At the GGA-PBEsol level, Ti4Ru (P-1, #2) shows a density of states N(E) averaged over approximately EF ± 0.4 eV of 1.239 states/eV per atom.
According to GGA-PBEsol, the Vac_Ag⁰ defect in L11 PdAg (R-3m, #166) (32-atom simulation cell) has a density of states N(E) averaged over approximately EF ± 0.4 eV of 0.538 states/eV per atom.
At the GGA-PBEsol level, the H_i⁰ defect in Hf4AlC3 (P63/mmc, #194) (48-atom simulation cell) shows a density of states N(E) averaged over approximately EF ± 0.4 eV of 0.208 states/eV per atom.
At the DFT-LDA level, the Vac_Bi⁰ defect in Ag2In3Bi (Fmm2, #42) (36-atom simulation cell) shows a density of states N(E) averaged over approximately EF ± 0.4 eV of 0.417 states/eV per atom.